{"formula": "Ag₂MgSiSe₄", "sg": "I4̄2m", "xc": "GGA-PBEsol", "shear modulus (VRH average) [GPa]": 14.68, "Young's modulus E in the Hill approximation [GPa]": 40.54, "elastic stiffness constant C11 [GPa]": 69.38, "elastic stiffness constant C12 [GPa]": 51.60, "elastic stiffness constant C13 [GPa]": 50.08}
{"formula": "ordered Rb₃OCl₀.₅Br₀.₅", "sg": "Cmmm", "xc": "MACE-MPA-0 (machine-learned potential)", "shear modulus (VRH average) [GPa]": 9.56, "Young's modulus E in the Hill approximation [GPa]": 24.49, "Poisson's ratio νH in the Hill approximation": 0.281, "longitudinal wave velocity of the polycrystalline aggregate [km s⁻¹]": 3.086, "vt (polycrystal) [km s⁻¹]": 1.704, "Debye temperature derived from elastic moduli [K]": 175.7}
{"formula": "Ag₅TiMg₄", "sg": "P4/mmm", "xc": "PET-OMat-S (machine-learned potential)", "remark": "doubtful: it relaxed to a cell whose proportions differ from the given one's by over 8%", "shear modulus (VRH average) [GPa]": 29.05, "Young's modulus E in the Hill approximation [GPa]": 76.42, "elastic stiffness constant C11 [GPa]": 91.18, "elastic stiffness constant C12 [GPa]": 54.99, "elastic stiffness constant C13 [GPa]": 62.02, "elastic stiffness constant C33 [GPa]": 80.97}
{"formula": "InSc₂SbO₆", "sg": "R3", "case": "in the unit cell of Sc₂BiSbO₆", "xc": "r²SCAN", "shear modulus (VRH average) [GPa]": 37.35, "Young's modulus E in the Hill approximation [GPa]": 85.12, "elastic stiffness constant C11 [GPa]": 127.1, "elastic stiffness constant C12 [GPa]": 37.54, "elastic stiffness constant C13 [GPa]": -7.50}
{"formula": "AlCoGe", "sg": "Imma", "xc": "MACE-MPA-0 (machine-learned potential)", "shear modulus (VRH average) [GPa]": 37.40, "Young's modulus E in the Hill approximation [GPa]": 102.1, "maximum zone-centre phonon frequency ω_max of the modelled cell [cm-1]": 309.3, "relative energy vs. P4/nmm ordering [meV atom⁻¹]": -21.27, "Poisson's ratio νH in the Hill approximation": 0.365, "longitudinal wave velocity of the polycrystalline aggregate [km s⁻¹]": 5.464}
{"formula": "Sc3GaO", "sg": "C2/c", "xc": "MACE-MPA-0 (machine-learned potential)", "shear modulus (VRH average) [GPa]": 33.40, "Young's modulus E in the Hill approximation [GPa]": 88.86, "energy difference ΔE with respect to the Pm3̄m phase [meV atom⁻¹]": 101.5, "Poisson's ratio νH in the Hill approximation": 0.330, "longitudinal wave velocity of the polycrystalline aggregate [km s⁻¹]": 5.681, "vt (polycrystal) [km s⁻¹]": 2.860}
{"formula": "CdCs₂Si", "sg": "Cmcm", "xc": "PET-OMat-S (machine-learned potential)", "shear modulus (VRH average) [GPa]": 6.25, "Young's modulus E in the Hill approximation [GPa]": 15.82, "Poisson's ratio νH in the Hill approximation": 0.265, "longitudinal wave velocity of the polycrystalline aggregate [km s⁻¹]": 2.216, "vt (polycrystal) [km s⁻¹]": 1.252, "Debye temperature derived from elastic moduli [K]": 119.0}
{"formula": "Ni₂Cu₂PtFe₂", "sg": "C2/m", "xc": "MACE-MPA-0 (machine-learned potential)", "shear modulus (VRH average) [GPa]": 68.49, "Young's modulus E in the Hill approximation [GPa]": 181.4, "Poisson's ratio νH in the Hill approximation": 0.325, "longitudinal wave velocity of the polycrystalline aggregate [km s⁻¹]": 4.985, "vt (polycrystal) [km s⁻¹]": 2.540, "Debye temperature derived from elastic moduli [K]": 366.9}
{"formula": "SnK₂MgS₄", "sg": "P4̄2m", "xc": "SevenNet-l3i5 (machine-learned potential)", "shear modulus (VRH average) [GPa]": 6.68, "Young's modulus E in the Hill approximation [GPa]": 18.42, "elastic stiffness constant C11 [GPa]": 27.13, "elastic stiffness constant C12 [GPa]": 24.05, "elastic stiffness constant C13 [GPa]": 19.12, "elastic stiffness constant C33 [GPa]": 56.84}
{"formula": "FeGe2SeTe2", "sg": "Immm", "xc": "PET-OMat-S (machine-learned potential)", "remark": "not the ground state", "shear modulus (VRH average) [GPa]": 29.12, "Young's modulus E in the Hill approximation [GPa]": 73.38, "Poisson's ratio νH in the Hill approximation": 0.260, "longitudinal wave velocity of the polycrystalline aggregate [km s⁻¹]": 3.809, "vt (polycrystal) [km s⁻¹]": 2.169, "Debye temperature derived from elastic moduli [K]": 249.1}
{"formula": "NiIrCoSi₆", "sg": "P3m1", "xc": "MACE-MPA-0 (machine-learned potential)", "shear modulus (VRH average) [GPa]": 44.44, "Young's modulus E in the Hill approximation [GPa]": 122.9, "elastic stiffness constant C11 [GPa]": 229.1, "elastic stiffness constant C12 [GPa]": 138.8, "elastic stiffness constant C13 [GPa]": 144.4, "elastic stiffness constant C33 [GPa]": 264.1}
{"formula": "Cd2SnSiP4", "sg": "I-4", "xc": "PET-OMAD-S (machine-learned potential)", "shear modulus (VRH average) [GPa]": 32.48, "Young's modulus E in the Hill approximation [GPa]": 84.70, "elastic stiffness constant C11 [GPa]": 102.3, "elastic stiffness constant C12 [GPa]": 58.37, "elastic stiffness constant C13 [GPa]": 57.29, "elastic stiffness constant C33 [GPa]": 97.03}
{"formula": "IrHgS4", "sg": "P2/m", "xc": "PET-MAD-S 1.6 (machine-learned potential)", "shear modulus (VRH average) [GPa]": 31.55, "Young's modulus E in the Hill approximation [GPa]": 79.98, "Poisson's ratio νH in the Hill approximation": 0.267, "longitudinal wave velocity of the polycrystalline aggregate [km s⁻¹]": 3.694, "vt (polycrystal) [km s⁻¹]": 2.082, "Debye temperature derived from elastic moduli [K]": 254.8}
{"formula": "In₂BaO₄", "sg": "R3̄m", "xc": "MACE-MPA-0+D3(BJ) (machine-learned potential)", "shear modulus (VRH average) [GPa]": 18.02, "Young's modulus E in the Hill approximation [GPa]": 50.24, "elastic stiffness constant C11 [GPa]": 85.92, "elastic stiffness constant C12 [GPa]": 69.39, "elastic stiffness constant C13 [GPa]": 65.33, "elastic stiffness constant C33 [GPa]": 160.9}
{"formula": "CoV₅", "sg": "Cmmm", "xc": "MEAM (force field)", "shear modulus (VRH average) [GPa]": 58.18, "Young's modulus E in the Hill approximation [GPa]": 155.8, "Poisson's ratio νH in the Hill approximation": 0.339, "longitudinal wave velocity of the polycrystalline aggregate [km s⁻¹]": 5.986, "vt (polycrystal) [km s⁻¹]": 2.958, "Debye temperature derived from elastic moduli [K]": 419.8}
{"formula": "GaRh₃C", "sg": "Pm3̄m", "xc": "r²SCAN", "shear modulus (VRH average) [GPa]": 81.20, "Young's modulus E in the Hill approximation [GPa]": 218.8, "elastic stiffness constant C11 [GPa]": 389.9, "elastic stiffness constant C12 [GPa]": 162.8, "elastic stiffness constant C44 [GPa]": 64.70, "Poisson's ratio νH in the Hill approximation": 0.347}
{"formula": "PtCo₅MoTa", "sg": "P1", "xc": "EAM (force field)", "shear modulus (VRH average) [GPa]": 43.99, "Young's modulus E in the Hill approximation [GPa]": 121.9, "maximum zone-centre phonon frequency ω_max of the modelled cell [cm-1]": 289.7, "relative energy vs. Amm2 ordering [meV atom⁻¹]": -0.208, "Poisson's ratio νH in the Hill approximation": 0.385, "longitudinal wave velocity of the polycrystalline aggregate [km s⁻¹]": 4.340}
{"formula": "ordered MnSe₀.₂Te₀.₈", "sg": "I4̄m2", "case": "in the unit cell of Cd₅SeTe₄", "xc": "r²SCAN", "shear modulus (VRH average) [GPa]": 14.37, "Young's modulus E in the Hill approximation [GPa]": 37.18, "elastic stiffness constant C11 [GPa]": 52.40, "elastic stiffness constant C12 [GPa]": 14.66, "elastic stiffness constant C13 [GPa]": 23.69, "elastic stiffness constant C33 [GPa]": 41.81}
{"formula": "SnSc₂MgO₆", "sg": "R3", "xc": "rigid-ion Morse (force field)", "shear modulus (VRH average) [GPa]": 87.51, "Young's modulus E in the Hill approximation [GPa]": 225.7, "elastic stiffness constant C11 [GPa]": 305.4, "elastic stiffness constant C12 [GPa]": 128.6, "elastic stiffness constant C13 [GPa]": 117.2, "elastic stiffness constant C33 [GPa]": 274.8}
{"formula": "MnCoF6", "sg": "R-3", "xc": "MACE-MPA-0 (machine-learned potential)", "remark": "not the ground state", "shear modulus (VRH average) [GPa]": 32.54, "Young's modulus E in the Hill approximation [GPa]": 75.38, "elastic stiffness constant C11 [GPa]": 69.83, "elastic stiffness constant C12 [GPa]": 2.23, "elastic stiffness constant C13 [GPa]": 28.25, "elastic stiffness constant C33 [GPa]": 88.48}
{"formula": "In₅Lu₃", "sg": "Cmmm", "xc": "MACE-MPA-0 (machine-learned potential)", "shear modulus (VRH average) [GPa]": 25.28, "Young's modulus E in the Hill approximation [GPa]": 65.27, "Poisson's ratio νH in the Hill approximation": 0.291, "longitudinal wave velocity of the polycrystalline aggregate [km s⁻¹]": 3.065, "vt (polycrystal) [km s⁻¹]": 1.664, "Debye temperature derived from elastic moduli [K]": 189.1}
{"formula": "MnNi5Al", "sg": "P4/mmm", "xc": "PET-OMat-S (machine-learned potential)", "remark": "not the ground state", "shear modulus (VRH average) [GPa]": 59.56, "Young's modulus E in the Hill approximation [GPa]": 156.4, "Poisson's ratio νH in the Hill approximation": 0.313, "longitudinal wave velocity of the polycrystalline aggregate [km s⁻¹]": 5.469, "vt (polycrystal) [km s⁻¹]": 2.854, "Debye temperature derived from elastic moduli [K]": 413.2}
{"formula": "CuTiZr", "sg": "P4/nmm", "xc": "SevenNet-l3i5 (machine-learned potential)", "shear modulus (VRH average) [GPa]": 33.45, "Young's modulus E in the Hill approximation [GPa]": 91.25, "elastic stiffness constant C11 [GPa]": 153.8, "elastic stiffness constant C12 [GPa]": 87.04, "elastic stiffness constant C13 [GPa]": 101.2, "elastic stiffness constant C33 [GPa]": 123.8}
{"formula": "AlGa₂As₂Sb", "sg": "P3m1", "xc": "r²SCAN", "shear modulus (VRH average) [GPa]": 38.38, "Young's modulus E in the Hill approximation [GPa]": 95.90, "elastic stiffness constant C11 [GPa]": 117.7, "elastic stiffness constant C12 [GPa]": 42.34, "elastic stiffness constant C13 [GPa]": 27.69, "elastic stiffness constant C33 [GPa]": 143.3}
{"formula": "Sc3Ga2Al3P8", "sg": "Cmm2", "xc": "PET-OMAD-S (machine-learned potential)", "shear modulus (VRH average) [GPa]": 12.18, "Young's modulus E in the Hill approximation [GPa]": 34.66, "Poisson's ratio νH in the Hill approximation": 0.423, "longitudinal wave velocity of the polycrystalline aggregate [km s⁻¹]": 5.685, "vt (polycrystal) [km s⁻¹]": 2.079, "Debye temperature derived from elastic moduli [K]": 250.0}
{"formula": "HfCd₄SiO₈", "sg": "P2/m", "xc": "MACE-MPA-0 (machine-learned potential)", "shear modulus (VRH average) [GPa]": 46.58, "Young's modulus E in the Hill approximation [GPa]": 125.7, "Poisson's ratio νH in the Hill approximation": 0.349, "longitudinal wave velocity of the polycrystalline aggregate [km s⁻¹]": 5.185, "vt (polycrystal) [km s⁻¹]": 2.498, "Debye temperature derived from elastic moduli [K]": 360.6}
{"formula": "CsRbLi4As2", "sg": "Pmm2", "xc": "MACE-MPA-0 (machine-learned potential)", "shear modulus (VRH average) [GPa]": 11.53, "Young's modulus E in the Hill approximation [GPa]": 28.57, "Poisson's ratio νH in the Hill approximation": 0.239, "longitudinal wave velocity of the polycrystalline aggregate [km s⁻¹]": 3.334, "vt (polycrystal) [km s⁻¹]": 1.952, "Debye temperature derived from elastic moduli [K]": 214.3}
{"formula": "Eu₂CN₂Cl₂", "sg": "C2/m", "xc": "GGA-PBEsol", "shear modulus (VRH average) [GPa]": 19.01, "Young's modulus E in the Hill approximation [GPa]": 50.54, "maximum local spin moment [μ_B]": 6.645, "Poisson's ratio νH in the Hill approximation": 0.330, "longitudinal wave velocity of the polycrystalline aggregate [km s⁻¹]": 3.841, "vt (polycrystal) [km s⁻¹]": 1.937}
{"formula": "NiPd3Ge4", "sg": "Pm", "xc": "SevenNet-l3i5 (machine-learned potential)", "shear modulus (VRH average) [GPa]": 25.71, "Young's modulus E in the Hill approximation [GPa]": 72.08, "Poisson's ratio νH in the Hill approximation": 0.402, "longitudinal wave velocity of the polycrystalline aggregate [km s⁻¹]": 4.241, "vt (polycrystal) [km s⁻¹]": 1.717, "Debye temperature derived from elastic moduli [K]": 230.2}
{"formula": "C₂₀H₁₆Cl₄Cu₄As₄", "sg": "P1̄", "xc": "rVV10", "shear modulus (VRH average) [GPa]": 4.24, "Young's modulus E in the Hill approximation [GPa]": 11.44, "Poisson's ratio νH in the Hill approximation": 0.349}
{"formula": "Nb3Mo2Cu", "sg": "P4/mmm", "xc": "PET-OMat-S (machine-learned potential)", "shear modulus (VRH average) [GPa]": 57.77, "Young's modulus E in the Hill approximation [GPa]": 157.3, "elastic stiffness constant C11 [GPa]": 297.3, "elastic stiffness constant C12 [GPa]": 147.9, "elastic stiffness constant C13 [GPa]": 134.6, "elastic stiffness constant C33 [GPa]": 274.6}
{"formula": "CdKCl₂Br", "sg": "P4/mmm", "xc": "PET-OMAD-S+D3(BJ) (machine-learned potential)", "shear modulus (VRH average) [GPa]": 14.20, "Young's modulus E in the Hill approximation [GPa]": 37.58, "elastic stiffness constant C11 [GPa]": 70.22, "elastic stiffness constant C12 [GPa]": 19.86, "elastic stiffness constant C13 [GPa]": 18.36, "elastic stiffness constant C33 [GPa]": 66.05}